First-principles data

Formula, Space group, Method, Result
TaW7, "Im-3m, no. 229", r2SCAN, density of states within about 0.2 eV of the Fermi energy 0.387 states/eV per atom; Voigt–Reuss–Hill shear modulus 147.8 GPa; VRH-averaged elastic modulus E 381.8 GPa; elastic constant C11 532.0 GPa; elastic constant C12 191.6 GPa; elastic constant C44 134.5 GPa
Ta2MoCN2, "Amm2, no. 38", r2SCAN, density of states within about 0.2 eV of the Fermi energy 0.163 states/eV per atom; Voigt–Reuss–Hill shear modulus 188.8 GPa; VRH-averaged elastic modulus E 473.5 GPa; ν (Hill average) 0.254; longitudinal wave speed cL in a polycrystal 6.865 km s⁻¹; transverse acoustic velocity vT in polycrystalline form 3.941 km s⁻¹
RuCu, "P-6m2, no. 187", r2SCAN, density of states within about 0.2 eV of the Fermi energy 1.190 states/eV per atom; average vF 3.773 10⁵ m/s
NiAgRu2, "P4/mmm, no. 123", r2SCAN, density of states within about 0.2 eV of the Fermi energy 1.206 states/eV per atom; average vF 3.377 10⁵ m/s; Voigt–Reuss–Hill shear modulus 79.60 GPa; VRH-averaged elastic modulus E 214.0 GPa; elastic constant C11 330.4 GPa; elastic constant C12 209.8 GPa